DFT results

Crystal; Symmetry; Case; Theory; Result
AlN: AlN with 1 Sc and 2 H added, and 1 Al removed, in charge state +2, structure b4c6c9; -; -; PBEsol; E − E_initial -0.15 eV
AlScCO; P63mc; (10-10) facet; r2SCAN meta-GGA; ionization potential (IP) 4.15 eV
TiN (B1) structure at a richness in nitrogen of 0.8; -; -; PBE (five facets); "average surface energy γ_avg 1.24 J/m^2; area fraction of {100} facets 100 %; work function spread 86 meV; mean surface stress 4.32 N/m"
WSiO5; P4/n; (001) facet; r²SCAN+rVV10; ionization potential (IP) 8.89 eV
LiNaH2; R-3m; -; DFT (PBE); "D_calc 1.20 g cm⁻³; decomposition energy (negative if stable) 47 meV per atom; E_coh 2.07 eV atom⁻¹"
Tc2Al2GeSi; P4mm; -; r2SCAN meta-GGA; net magnetic moment μ 0.00 μB per atom
Ni2CeBaN2; Pmn21; (010) facet; r2SCAN meta-GGA; surface energy γ 0.39 J/m^2
AlAgSeS; P3m1; -; r²SCAN+rVV10; E_f -0.74 eV atom⁻¹